First-principles data

Task: estimate the harmonic transition-state theory on r²SCAN+rVV10//rev-vdW-DF2 result for the reaction Ti(cyclo[CCHCHCHCHCH])(C6H6)* → Ti(C6H6)* + cyclo[CCHCHCHCHCH]* on Si-terminated C54-TiSi2(111) (remark: the same calculation in rev-vdW-DF2 missed its lab check on barriers; the saddle has no imaginary mode on a rigid slab).
Answer: log10(k1/s⁻¹), forward step, T = 200 °C 8.3, log10(k1/s⁻¹), forward step, T = 300 °C 9.0, log10(k1/s⁻¹), forward step, T = 400 °C 9.6 and log10 of the backward rate constant in site⁻¹ s⁻¹ at 300 °C and unit coverages -0.2

Task: estimate the harmonic transition-state theory on RPBE//rev-vdW-DF2 result for the reaction Al(C2H5)3* → Al(C2H5)2* + C2H5* on Al-terminated θ-CuAl2(001) precovered with 1.1 dmap per nm² (1.83 nm² cell, dmap: 1-dimethylamino-2-propoxide) (remark: it may split as it lands; the saddle has no imaginary mode on a rigid slab; the saddle is mainly another motion than the bond's breaking; may be too fast, as any rise to the separated fragments isn't counted).
Answer: log10(k1/s⁻¹), forward step, T = 200 °C 7.7, log10(k1/s⁻¹), forward step, T = 300 °C 8.5 and log10(k1/s⁻¹), forward step, T = 400 °C 9.0

Task: estimate the harmonic transition-state theory on optB88-vdW//rev-vdW-DF2 result for the elementary step CH₃N(C)CH₂CNCH₂* + * → CH₃N(C)CH₂CNCH* + H* on Ni(111) (remark: the same calculation in rev-vdW-DF2 missed its lab check on barriers).
Answer: log10(k1/s⁻¹), forward step, T = 200 °C 8.3, log10(k1/s⁻¹), forward step, T = 300 °C 9.2, log10(k1/s⁻¹), forward step, T = 400 °C 9.9 and log10 of the backward rate constant in site⁻¹ s⁻¹ at 300 °C and unit coverages 7.7

Task: estimate the harmonic transition-state theory on r²SCAN+rVV10//rev-vdW-DF2 result for cyclo[CH(O)CHCHCHCHCH](ads) + O(ads) → cyclo[CCHCH(O)CHCHCH](ads) + OH(ads) on Ir(211) (remark: the same calculation in rev-vdW-DF2 missed its lab check on barriers).
Answer: log10 of the site-normalized forward rate constant in s⁻¹ at unit coverages, 200 °C -2.3, log10 of the site-normalized forward rate constant in s⁻¹ at unit coverages, 300 °C 0.3, log10 of the site-normalized forward rate constant in s⁻¹ at unit coverages, 400 °C 2.2 and log10 of the backward rate constant in site⁻¹ s⁻¹ at 300 °C and unit coverages 4.7

Task: estimate the harmonic transition-state theory on r²SCAN+rVV10//rev-vdW-DF2 result for BHOH(a) → BH(a) + OH(a) on the molybdenum (321) surface (remark: the same calculation in rev-vdW-DF2 missed its lab check on barriers).
Answer: log10(k1/s⁻¹), forward step, T = 200 °C 8.8, log10(k1/s⁻¹), forward step, T = 300 °C 9.5, log10(k1/s⁻¹), forward step, T = 400 °C 10.0 and log10 of the backward rate constant in site⁻¹ s⁻¹ at 300 °C and unit coverages 2.9

Q: What does harmonic transition-state theory on RPBE//rev-vdW-DF2 give for Si₃H₈* dissociation to SiH₃SiH₂* + SiH₃* on Si-terminated WSi₂(112) (tetragonal phase) (remark: the reactant is unbound in this method, so this means little)?
A: The log10(k1/s⁻¹), forward step, T = 200 °C is 4.4, the log10(k1/s⁻¹), forward step, T = 300 °C is 5.8 and the log10(k1/s⁻¹), forward step, T = 400 °C is 6.7.

Q: What does harmonic transition-state theory on r²SCAN+rVV10//rev-vdW-DF2 give for CH₃C(CH₃)NCCH₃(ads) → CH₃C(CH₂)NCCH₃(ads) + H(ads) on Si-terminated CoSi₂(111) (remark: the same calculation in rev-vdW-DF2 missed its lab check on barriers)?
A: The log10(k1/s⁻¹), forward step, T = 200 °C is 4.7, the log10(k1/s⁻¹), forward step, T = 300 °C is 6.1, the log10(k1/s⁻¹), forward step, T = 400 °C is 7.1 and the log10 of the backward rate constant in site⁻¹ s⁻¹ at 300 °C and unit coverages is 4.7.

Q: What does harmonic transition-state theory on r²SCAN+rVV10//rev-vdW-DF2 give for the surface reaction CHCHCHCH(ads) + O(ads) → CHCHCHC(ads) + OH(ads) on Ru(0001) (remark: the same calculation in rev-vdW-DF2 missed its lab check on barriers)?
A: The log10 of the site-normalized forward rate constant in s⁻¹ at unit coverages, 200 °C is -2.6, the log10 of the site-normalized forward rate constant in s⁻¹ at unit coverages, 300 °C is 0.2, the log10 of the site-normalized forward rate constant in s⁻¹ at unit coverages, 400 °C is 2.2 and the log10 of the backward rate constant in site⁻¹ s⁻¹ at 300 °C and unit coverages is 3.3.

Task: estimate the harmonic transition-state theory on optB88-vdW//rev-vdW-DF2 result for NH₃* + Cl* → NH₂* + HCl* on NiAl(110) (Al/Ni termination) (remark: the same calculation in rev-vdW-DF2 missed its lab check on barriers).
Answer: log10 of the site-normalized forward rate constant in s⁻¹ at unit coverages, 200 °C -1.6, log10 of the site-normalized forward rate constant in s⁻¹ at unit coverages, 300 °C 0.8, log10 of the site-normalized forward rate constant in s⁻¹ at unit coverages, 400 °C 2.4 and log10 of the backward rate constant in site⁻¹ s⁻¹ at 300 °C and unit coverages 9.6

Q: What does harmonic transition-state theory on RPBE//rev-vdW-DF2 give for Al(CH₃CH(CH₂)CH₃)2Cl* decomposition to Al(CH₃CH(CH₂)CH₃)Cl* and CH₃CH(CH₂)CH₃* on the Al-terminated (100) surface of RuAl?
A: The log10(k1/s⁻¹), forward step, T = 200 °C is 6.7, the log10(k1/s⁻¹), forward step, T = 300 °C is 7.9, the log10(k1/s⁻¹), forward step, T = 400 °C is 8.6, the log10 of the backward rate constant in site⁻¹ s⁻¹ at 300 °C and unit coverages is 6.9 and the log10 of the reactive sticking probability at 300 °C is -7.5.

Q: What does harmonic transition-state theory on r²SCAN+rVV10//rev-vdW-DF2 give for the reaction cyclo[CH(SiH2)CHCHCHCH]* → (Cp)* + SiH2* on Ni/Si-terminated NiSi(010) (axes b < a < c) (remark: the same calculation in rev-vdW-DF2 missed its lab check on barriers)?
A: The log10(k1/s⁻¹), forward step, T = 200 °C is 5.9, the log10(k1/s⁻¹), forward step, T = 300 °C is 7.2, the log10(k1/s⁻¹), forward step, T = 400 °C is 8.1 and the log10 of the backward rate constant in site⁻¹ s⁻¹ at 300 °C and unit coverages is 2.7.

Q: What does harmonic transition-state theory on RPBE//rev-vdW-DF2 give for TiBr₄* → TiBr₃* + Br* on Si-terminated TiSi(210) (b < c < a)?
A: The log10(k1/s⁻¹), forward step, T = 200 °C is 12.5, the log10(k1/s⁻¹), forward step, T = 300 °C is 12.5, the log10(k1/s⁻¹), forward step, T = 400 °C is 12.5, the log10 of the backward rate constant in site⁻¹ s⁻¹ at 300 °C and unit coverages is 7.3 and the log10 of the reactive sticking probability at 300 °C is -0.1.

Q: What does harmonic transition-state theory on optB88-vdW//rev-vdW-DF2 give for F loss from adsorbed Mo(NH₃)F to give Mo(NH₃)* and F* on β-Mo₂N(001) with Mo/N termination (remark: the same calculation in rev-vdW-DF2 missed its lab check on barriers)?
A: The log10(k1/s⁻¹), forward step, T = 200 °C is 7.2, the log10(k1/s⁻¹), forward step, T = 300 °C is 8.1 and the log10(k1/s⁻¹), forward step, T = 400 °C is 8.7.

Task: estimate the harmonic transition-state theory on r²SCAN+rVV10//rev-vdW-DF2 result for cyclo[C(CH₃)(SiH)CHCHCHCH]* → cyclo[C(CH₃)(Si)CHCHCHCH]* + H* on Si-terminated PtSi(011) (b < a < c) (remark: the same calculation in rev-vdW-DF2 missed its lab check on barriers).
Answer: log10(k1/s⁻¹), forward step, T = 200 °C 8.9, log10(k1/s⁻¹), forward step, T = 300 °C 9.7, log10(k1/s⁻¹), forward step, T = 400 °C 10.2 and log10 of the backward rate constant in site⁻¹ s⁻¹ at 300 °C and unit coverages 6.2

Q: What does harmonic transition-state theory on optB88-vdW//rev-vdW-DF2 give for the elementary step CCHCH₂CCCH₂CHC* + * → CCHCH₂CCCHCHC* + H* on Rh(211) (remark: the same calculation in rev-vdW-DF2 missed its lab check on barriers)?
A: The log10(k1/s⁻¹), forward step, T = 200 °C is 7.6, the log10(k1/s⁻¹), forward step, T = 300 °C is 8.6, the log10(k1/s⁻¹), forward step, T = 400 °C is 9.3 and the log10 of the backward rate constant in site⁻¹ s⁻¹ at 300 °C and unit coverages is 3.4.

Q: What does harmonic transition-state theory on RPBE//rev-vdW-DF2 give for AlH₂(ads) → AlH(ads) + H(ads) on Al-terminated Al₃Ta(110) (remark: the saddle has no imaginary mode on a rigid slab)?
A: The log10(k1/s⁻¹), forward step, T = 200 °C is 6.9, the log10(k1/s⁻¹), forward step, T = 300 °C is 8.0 and the log10(k1/s⁻¹), forward step, T = 400 °C is 8.8.

Q: What does harmonic transition-state theory on rev-vdW-DF2 give for the surface reaction Al(CH₃)₂Cl₂_ads → Al(CH₃)Cl₂_ads + CH₃_ads at the Al/Sc-terminated (111) surface of Al₃Sc (remark: this method missed its lab check on barriers; a lower path, on which other bonds change too, may exist; only an estimate, as no saddle converged)?
A: The log10(k1/s⁻¹), forward step, T = 200 °C is 2.5, the log10(k1/s⁻¹), forward step, T = 300 °C is 4.0, the log10(k1/s⁻¹), forward step, T = 400 °C is 5.1 and the log10 of the backward rate constant in site⁻¹ s⁻¹ at 300 °C and unit coverages is 2.1.

Task: estimate the harmonic transition-state theory on rev-vdW-DF2 result for the decomposition of chemisorbed or physisorbed Ti(NH₃)I to surface-bound Ti(NH₂)I and H on N/Ti-terminated TiN(100) (remark: this method missed its lab check on barriers).
Answer: log10(k1/s⁻¹), forward step, T = 200 °C 8.8, log10(k1/s⁻¹), forward step, T = 300 °C 9.3, log10(k1/s⁻¹), forward step, T = 400 °C 9.6 and log10 of the backward rate constant in site⁻¹ s⁻¹ at 300 °C and unit coverages 2.1

Q: What does harmonic transition-state theory on rev-vdW-DF2 give for the surface step COOH(ads) → CO(ads) + OH(ads) on CsCl-structured RuSi(110) with mixed Ru/Si termination (remark: this method missed its lab check on barriers)?
A: The log10(k1/s⁻¹), forward step, T = 200 °C is 10.6, the log10(k1/s⁻¹), forward step, T = 300 °C is 11.1, the log10(k1/s⁻¹), forward step, T = 400 °C is 11.6 and the log10 of the backward rate constant in site⁻¹ s⁻¹ at 300 °C and unit coverages is 1.2.

Task: estimate the harmonic transition-state theory on r²SCAN+rVV10//rev-vdW-DF2 result for Ta–ligand bond scission (Ta(N(CH₃)₂)(NH₃)* → Ta(NH₃)* + N(CH₃)₂*) on the N termination of ε-TaN(101̄1) (remark: the same calculation in rev-vdW-DF2 missed its lab check on barriers).
Answer: log10(k1/s⁻¹), forward step, T = 200 °C 2.7, log10(k1/s⁻¹), forward step, T = 300 °C 4.4, log10(k1/s⁻¹), forward step, T = 400 °C 5.7 and log10 of the backward rate constant in site⁻¹ s⁻¹ at 300 °C and unit coverages 5.7

Q: What does harmonic transition-state theory on rev-vdW-DF2 give for the decomposition of chemisorbed or physisorbed SiHCl₂ to surface-bound SiCl₂ and H on Co/Si-terminated CoSi(100) (remark: this method missed its lab check on barriers)?
A: The log10(k1/s⁻¹), forward step, T = 200 °C is 10.7, the log10(k1/s⁻¹), forward step, T = 300 °C is 11.2 and the log10(k1/s⁻¹), forward step, T = 400 °C is 11.6.

Task: estimate the harmonic transition-state theory on RPBE//rev-vdW-DF2 result for the surface reaction CoCl₂(ads) + B(ads) → CoCl(ads) + BCl(ads) on Co(0001) (remark: the saddle is only one stage's, and another may be higher; a lower path, on which other bonds change too, may exist; DFT didn't follow the whole path).
Answer: log10 of the site-normalized forward rate constant in s⁻¹ at unit coverages, 200 °C 8.3, log10 of the site-normalized forward rate constant in s⁻¹ at unit coverages, 300 °C 9.0, log10 of the site-normalized forward rate constant in s⁻¹ at unit coverages, 400 °C 9.5 and log10 of the backward rate constant in site⁻¹ s⁻¹ at 300 °C and unit coverages 1.4

Task: estimate the harmonic transition-state theory on optB88-vdW//rev-vdW-DF2 result for the decomposition TiCl₄* → TiCl₃* + Cl* over Al-terminated γ-TiAl(110) (remark: the same calculation in rev-vdW-DF2 missed its lab check on barriers).
Answer: log10(k1/s⁻¹), forward step, T = 200 °C 7.4, log10(k1/s⁻¹), forward step, T = 300 °C 8.5, log10(k1/s⁻¹), forward step, T = 400 °C 9.2, log10 of the backward rate constant in site⁻¹ s⁻¹ at 300 °C and unit coverages 11.6 and log10 of the reactive sticking probability at 300 °C 0.0

Q: What does harmonic transition-state theory on optB88-vdW//rev-vdW-DF2 give for decomposition of adsorbed COH to adsorbed OH and adsorbed atomic carbon on Si-terminated TaSi₂(101̄2) (remark: the same calculation in rev-vdW-DF2 missed its lab check on barriers)?
A: The log10(k1/s⁻¹), forward step, T = 200 °C is 6.5, the log10(k1/s⁻¹), forward step, T = 300 °C is 7.5 and the log10(k1/s⁻¹), forward step, T = 400 °C is 8.3.

Q: What does harmonic transition-state theory on r²SCAN+rVV10//rev-vdW-DF2 give for the elementary step SiHN(C(CH₃)(NCH(CH₃)₂))(CH(CH₃)₂)* → SiH* + iPr-AMD* over Cu(111) (iPr-amd: N,N'-diisopropylacetamidinate) (remark: the same calculation in rev-vdW-DF2 missed its lab check on barriers)?
A: The log10(k1/s⁻¹), forward step, T = 200 °C is 7.5, the log10(k1/s⁻¹), forward step, T = 300 °C is 8.4, the log10(k1/s⁻¹), forward step, T = 400 °C is 9.0 and the log10 of the backward rate constant in site⁻¹ s⁻¹ at 300 °C and unit coverages is 9.6.

Q: What does harmonic transition-state theory on r²SCAN+rVV10//rev-vdW-DF2 give for the reaction Ni(Me-amd)2* → Ni(Me-amd)* + Me-amd* on Ni-terminated δ-Ni2Si(100) (axes b < a < c) precovered with 6.4 CH3 per nm² (1.57 nm² cell, Me-amd: N,N'-dimethylacetamidinate) (remark: the same calculation in rev-vdW-DF2 missed its lab check on clean surfaces' barriers; the surface itself rearranges; the layer rearranges into a higher form than its reference, and a lower one may exist; the barrier may be too high, as the path starts above the reactants' lowest state; the saddle has no imaginary mode on a rigid slab; DFT didn't follow the whole path; the saddle is mainly another motion than the bond's breaking; may be too fast, as any rise to the separated fragments isn't counted)?
A: The log10(k1/s⁻¹), forward step, T = 200 °C is 3.7, the log10(k1/s⁻¹), forward step, T = 300 °C is 5.2 and the log10(k1/s⁻¹), forward step, T = 400 °C is 6.3.

Q: What does harmonic transition-state theory on optB88-vdW//rev-vdW-DF2 give for AlH₃(ads) → AlH₂(ads) + H(ads) on Al-terminated Al₃Ti(110) (remark: the same calculation in rev-vdW-DF2 missed its lab check on barriers)?
A: The log10(k1/s⁻¹), forward step, T = 200 °C is 9.8, the log10(k1/s⁻¹), forward step, T = 300 °C is 10.4, the log10(k1/s⁻¹), forward step, T = 400 °C is 10.8, the log10 of the backward rate constant in site⁻¹ s⁻¹ at 300 °C and unit coverages is 10.9 and the log10 of the reactive sticking probability at 300 °C is 0.0.

Q: What does harmonic transition-state theory on rev-vdW-DF2 give for the dissociation of adsorbed HF into adsorbed F and H on Si-terminated Mo₃Si(110) (remark: this method missed its lab check on barriers)?
A: The log10(k1/s⁻¹), forward step, T = 200 °C is 9.2, the log10(k1/s⁻¹), forward step, T = 300 °C is 9.6, the log10(k1/s⁻¹), forward step, T = 400 °C is 9.9, the log10 of the backward rate constant in site⁻¹ s⁻¹ at 300 °C and unit coverages is 1.5 and the log10 of the reactive sticking probability at 300 °C is -2.5.

Q: What does harmonic transition-state theory on r²SCAN+rVV10//rev-vdW-DF2 give for the reaction Hf(NH)Br* → HfNBr* + H* on Hf/N-terminated HfN(100) (remark: the same calculation in rev-vdW-DF2 missed its lab check on barriers; the program warned about an electronic state; the barrier may be too low, as DFT didn't follow the whole path)?
A: The log10(k1/s⁻¹), forward step, T = 200 °C is 1.9, the log10(k1/s⁻¹), forward step, T = 300 °C is 3.8, the log10(k1/s⁻¹), forward step, T = 400 °C is 5.1 and the log10 of the backward rate constant in site⁻¹ s⁻¹ at 300 °C and unit coverages is 5.3.